Calculated properties

When a Li_Zn-N_O pair in wurtzite zinc oxide (charge -1, C3v symmetry, local vibrational mode: the highest of 4, 2-fold degenerate) is calculated with HSE06 at r2SCAN's lattice (remark: its lab check passed, but had no case like this), the harmonic frequency is 631 cm^-1. We ran PBEsol at r2SCAN's lattice on a C_O-Hᵢ pair in m-hafnium oxide (charge +1, at a 3-fold site of O, C1 symmetry, local vibrational mode: the 2nd highest of 3, a bend or wag of H across its bond to C) and found that its harmonic frequency is 1310 cm^-1. When gaseous CoOF⁻ (quartet, anion of: fluorooxocobalt) is calculated with ωB97X-D3(BJ), the ω_1 (harmonic, 4 modes in ascending order) is 152 cm^-1, the ω_2 (harmonic, 4 modes in ascending order) is 155 cm^-1, the ω_3 (harmonic, 4 modes in ascending order) is 541 cm^-1 and the ω_4 (harmonic, 4 modes in ascending order) is 905 cm^-1. We ran PBEsol at r2SCAN's lattice on a P_Si-Oᵢ pair in α-quartz silica (charge +1, C1 symmetry, local vibrational mode: the highest of 2, shared by the defect's P and O, in a phonon gap) (remark: its lab check passed, but had no case like this) and found that its harmonic frequency is 988 cm^-1.